Computed values

| Formula | Symmetry | Functional | Energy of formation [eV/atom] | expt. |
|---|---|---|---|---|
| Sb3AsTe2 | C2/c, #15 | r2SCAN+rVV10 | 0.05 | - |
| erbium beryllium sulfide (Er6BeS5) | C2/m, #12 | r2SCAN meta-GGA | -1.90 | - |
| silver cadmium aluminum telluride (AgCdAlTe3) | Cm, #8 | HSE06 hybrid DFT | -0.51 | - |
| intermetallic LaIrCu | Imma, #74 | r2SCAN meta-GGA | -0.50 | - |
| LiIn3P2S2 | P-4m2, #115 | r2SCAN meta-GGA | -0.74 | - |
| mercury indium oxide (HgIn2O4) | Fd-3m, #227 | HSE06 hybrid DFT | -1.23 | - |
| calcium lead selenide (Ca3PbSe4) | Pm-3m, #221 | r2SCAN+rVV10 | -1.91 | - |
| titanium monoarsenide | Fm-3m, #225 | r2SCAN meta-GGA | -0.96 | TiAs (P63/mmc): formation enthalpy -35.8 kcal/mol (298 K) |
| intermetallic Ba2RhAu | Amm2, #38 | r2SCAN+rVV10 | -0.44 | - |
| hafnium tin carbide (Hf3SnC) | Cmcm, #63 | r2SCAN meta-GGA | -0.72 | - |
| potassium gallium telluride (KGaTe2) | I-42d, #122 | HSE06+D3 | -0.76 | - |
| intermetallic RuRh8 | I4/mmm, #139 | r2SCAN meta-GGA | 0.00 | - |
| cesium palladium fluoride (Cs3PdF5) | P4/mbm, #127 | r2SCAN+rVV10 | -2.53 | - |
| intermetallic Sr5Hg2 | C2/c, #15 | DFT (PBEsol) | -0.34 | - |
| intermetallic CsAu2In2 | C2/m, #12 | r2SCAN meta-GGA | -0.32 | - |
| EuRu2As2 | I4/mmm | r2SCAN meta-GGA | -0.79 | - |